Computed values

At the r2SCAN+rVV10 level, Sn2PO4Cl in Cmcm shows a net spin moment of 0.00 μB per atom.
According to r2SCAN, Li2B3O4N in Cmc21 has an average sound velocity v_m of 6.70 km/s, a highest acoustic velocity v_max over all propagation directions of 13.92 km/s, a lowest elastic wave velocity along any direction of 3.40 km/s, a polycrystalline acoustic impedance of 32.5 MRayl and an amorphous limit of the lattice thermal conductivity at 300 K from the Cahill model of 1.96 W m⁻¹ K⁻¹.